First-principles data

## CaSn2GeTe4 (P2/m)
r2SCAN+rVV10 results
⟨q_Bader⟩(Ca): 1.43 e
⟨q_Bader⟩(Sn): 0.74 e
⟨q_Bader⟩(Ge): 0.48 e
⟨q_Bader⟩(Te): -0.85 e